- SnTe (tin telluride) [Pnma]: HSE06 hybrid DFT calculated band gap 0.5 eV; vs experimental value: SnTe (NaCl type, Fm-3m): band gap = 0.18 eV (300 K)
- CuLi₂N [P6₃/mmc]: HSE06 hybrid DFT calculated band gap 0.6 eV
- CoH (cobalt monohydride) [P6₃mc]: r2SCAN meta-GGA calculated band gap 0.0 eV
- Na5CoO4F2 [P-1]: HSE06 hybrid DFT calculated band gap 2.7 eV
- N₂O₂CoF₄ [P1̄]: r²SCAN+U+rVV10 calculated band gap 2.6 eV
- OsTiSi [P6₃/mmc]: DFT (PBE) calculated band gap 0.0 eV
- Na₂Li₃N₁₅ [C2/m]: HSE06 hybrid DFT calculated band gap 5.1 eV
- SnRu₄Mg₂Sb [R3̄m]: r2SCAN meta-GGA calculated band gap 0.0 eV
- K₂UO₄ (potassium uranate) [I4/mmm]: HSE06 hybrid DFT calculated band gap 3.9 eV
- rock salt gallium nitride: HSE06 hybrid DFT calculated band gap 1.9 eV; vs experimental value: GaN (2H, P63mc): band gap = 3.44 eV (direct)
- Cd₃AsI₃ [Cm], start: r²SCAN: GW (G₀W₀@r²SCAN) calculated band gap 1.9 eV
- BPS₃ [R3]: r²SCANh calculated band gap 3.6 eV
- SrCa2Br6 [Pbcn]: HSE06 hybrid DFT calculated band gap 5.9 eV
- WMgTe₂Cl₂ [P3m1]: r²SCAN+rVV10 calculated band gap 1.1 eV
- ThTlF₅ [P2₁/m]: r2SCAN meta-GGA calculated band gap 4.9 eV
- Mg₂NCl (magnesium nitride chloride) [P4/nmm]: HSE06 hybrid DFT calculated band gap 2.0 eV